Q: What does HSE06 on r2SCAN geometries give for an O atom (bonded to 3 Ga; 3.46 Å from the defect) at interstitial H (charge -1; as a hydroxyl; nearest metals Ga at 2.2 Å, Ga at 2.3 Å, Ga at 2.3 Å, Ga at 2.6 Å and Ga at 2.7 Å) in a-InGaO (In:Ga = 1:5) (remark: such values missed their lab check; a learned potential made the glass; metals trap two of the electrons, and in HSE06 such forms are almost never as stable as charge +1; includes a lasting rearrangement of the glass)?
A: The C_Q (e²qQ/h) of ¹⁷O is 4.83 MHz.